First-principles data

* orthorhombic ZnFr2Se2 (space group Ibam, #72), neutral francium self-interstitial, 30-atom supercell, elemental reference states: PET-MAD-S 1.6+D3(BJ) (machine-learned potential) formation energy 1.12 eV
* (001) tetragonal indium(III) arsenide surface (space group P42/mnm, #136), 8.6-Å-thick slab: HSEsol computed band gap 1.29 eV [lab value: bulk InAs (F-43m): band gap = 0.35 eV (298 K)]
* monoclinic Sb2Te2Se3 (space group C2/m, #12): evGW@r2SCAN (remark: doubtful) computed band gap 0.60 eV
* (010) alpha-hafnium diantimonide surface, 18.7-Å-thick slab: HISS work function 5.16 eV
* rhombohedral Pd8MgCa3 (space group R3m, #160), substitutional hafnium impurity at the calcium site (next to 3 Ca, 1 Mg and 12 Pd), 1/12 substitution: DFT (LDA) (remark: doubtful: it includes the strain energy of another functional's geometry) substitution energy 0.74 eV
* VFePt2 (space group Pmmn): MVS (remark: doubtful) magnetic moment 0.42 μB/atom
* Sr2AuCu (space group P21/m), La substituting for Sr (next to 3 Au and 4 Cu), 1 in 16: DFT (r2SCAN) lattice constant a 6.169 Å, lattice constant b 4.510 Å, lattice constant c 8.775 Å, mean distance from the doped site to its 7 nearest neighbours 3.202 Å, change in volume per atom -0.674 %
* tetragonal Pt2RhTi3 (space group P4/mmm, #123): DFT-PBEsol lowest optical phonon at the zone centre (negative if imaginary) 65.30 cm⁻¹